{"compound": "ordered Mg0.2Hg0.8S(100) surface", "space_group": "#119", "system": "slab thickness = 4.1 Å", "method": "PBE+D3", "IP [eV]": 5.44}
{"compound": "InAs (indium arsenide)", "system": "film, in (110) orientation,, thickness ≈ 9 Å, N substituted for the outermost As", "method": "RPBE+D3(BJ)", "calculated minimum direct energy gap [eV]": 0.182}